First-principles data

| crystal | symmetry | case | theory | result |
|---|---|---|---|---|
| rhombohedral Co3IrZr2 | No. 166 | neutral point defect V_Zr, 24-atom host supercell | DFT-PBEsol | density of states within about 0.4 eV of the Fermi level 1.260 states/eV per atom; net spin moment of the cell 0.000 μB; largest spin moment on one atom 0.001 μB |
| tetragonal Sn3GaMg4Ba2 | No. 115 | neutral point defect V_Mg (site 2 of 3), 30-atom host supercell | r²SCAN+SOC | density of states within about 0.4 eV of the Fermi level 0.431 states/eV per atom |
| tetragonal PdTa | No. 129 | point defect Zr_Ta, substituted fraction x = 1/16 | DFT-HSE06 | density of states within about 0.4 eV of the Fermi level 0.373 states/eV per atom |
| monoclinic ordered Sn0.5Ge0.25Si0.25 | No. 6 | neutral point defect Ge_Si (next to 1 Ge and 3 Sn), 24-atom host supercell | DFT (LDA) | density of states within about 0.4 eV of the Fermi level 0.085 states/eV per atom |
| Sc4PtAu3 | Pmmm | neutral Au-on-Sc antisite (next to 8 Au), 32-atom cell | DFT-r2SCAN | density of states within about 0.4 eV of the Fermi level 0.588 states/eV per atom |
| cubic Mo2VNb | No. 225 | neutral point defect Mo_Nb, 32-atom host supercell | AM05 | density of states within about 0.4 eV of the Fermi level 0.733 states/eV per atom |
| monoclinic Cu4Pd | No. 12 | point defect Au_Pd, substituted fraction x = 1/6 | HSE12 | density of states within about 0.4 eV of the Fermi level 0.218 states/eV per atom |
| Pd8Ge | I4/mmm | neutral Ge-on-Pd antisite (next to 2 Ge and 10 Pd), 27-atom cell | DFT-r2SCAN | density of states within about 0.4 eV of the Fermi level 0.830 states/eV per atom |